First-principles data

| crystal | symmetry | theory | result |
|---|---|---|---|
| RbK2Ag3P2 | R-3m | r2SCAN+rVV10 | electron effective mass 0.31 m0 |
| Rh2VSi | Cmcm | r²SCAN | free-carrier plasma frequency 2.67 eV; r.m.s. Fermi speed 2.26 ×10⁵ m/s; ρ0λ product 19.1 ×10⁻¹⁶ Ω m²; smallest intraband plasma frequency 1.75 eV; ωp,max 3.85 eV; best-axis ρλ 9.80 ×10⁻¹⁶ Ω m² |
| Nb4Sn2CN | P-3m1 | r²SCAN | theoretical Eg^SOC 0.00 eV |
| Ru2MnAl | Fm-3m | r²SCAN | N_4d(EF) of Ru in states/(eV·Ru atom) 0.56; N_3d(EF) of Mn in states/(eV·Mn atom) 0.40; N_3p(EF) of Al in states/(eV·Al atom) 0.046 |
| La8P3Te4Se | R-3m | r2SCAN+rVV10 | reflectance dip wavelength 720 nm; R at the reflectance dip 10 % |
| Pb5Sn3Br16 | Cm | r2SCAN+rVV10 | occupation n_4p per Br atom 5.4; occupied Br 4p band center relative to the valence band maximum -2.15 eV |
| SrSc2In3 | P4/mmm | r²SCAN | reflectance at 450 nm 48 %; reflectance at 550 nm 56 %; reflectance at 633 nm 56 %; reflectance at 650 nm 56 % |
| Cs2CuNiCl6 | I4/mmm | r2SCAN+U+rVV10 | atomic volume 24.7 A^3/atom |
| MnPt3Zn2 | P4/mmm | r²SCAN | ρλ along the worst axis 21.1 ×10⁻¹⁶ Ω m² |
| La8Ir4Au | R-3m | r²SCAN | g(EF) 0.86 per eV per atom |
| Zr6CoAl2 | P-62m | r²SCAN | free-carrier plasma frequency 3.54 eV; r.m.s. Fermi speed 3.10 ×10⁵ m/s; ρ0λ product 14.0 ×10⁻¹⁶ Ω m²; smallest intraband plasma frequency 2.11 eV; ωp,max 5.36 eV; best-axis ρλ 7.36 ×10⁻¹⁶ Ω m² |
| ZrPtSi2 | Cmcm | r²SCAN | real part of the dielectric function at 633 nm 0.20; optical dielectric constant (imaginary part, 633 nm) 24 |